## HfTiSn4Al6 in I-42m
r²SCAN results
crystallographic density D<sub>x</sub>: 6.047 g/cm^3
mean NN distance: 2.819 Å
lattice constant a: 5.773 Å
lattice constant c: 14.22 Å
⟨d<sub>NN</sub>⟩ (Sn site, 9-fold coordination): 2.962 Å

## Ge1 Pd1 Ru3 Si2 Zr2 in Amm2, no. 38
r²SCAN results
V/N: 15 Å^3/atom

## Ta-Pt-Cu compound TaPt<sub>2</sub>Cu in P4/mmm, no. 123
mBEEF results
average DOS within approximately ±0.2 eV of the Fermi level: 0.513 states/eV per atom
mean magnitude of the group velocity on the Fermi surface: 5.633 10⁵ m/s

## gold silver antimonide (Au<sub>5</sub>Ag<sub>4</sub>Sb) in P3m1, no. 156
LDA results
average DOS within approximately ±0.2 eV of the Fermi level: 0.262 states/eV per atom